Computed values

Calculations on a Cu substitutional on Al in rhombohedral perovskite LAO with DD-RSH-CAM (remark: this charge state isn't settled) yield a nearest-neighbour Cu–O distance, charge state +2 of 1.92 Å, a distance of the Cu atom from the lattice site, charge +2 of 0.04 Å, a nearest-neighbour Cu–O distance, charge state +1 of 1.92 Å, a distance of the Cu atom from the lattice site, charge +1 of 0.03 Å, a nearest-neighbour Cu–O distance, charge state 0 of 1.94 Å and a distance of the Cu atom from the lattice site, charge 0 of 0.00 Å.